Simulation summary

Crystal; Symmetry; Theory; Theoretical energy gap [eV]
Ce3 Li1 Na4 O8; #166; r2SCAN+U; 0.00
Eu2 Mg1 Nb1 O6; #14; HSE06; 0.00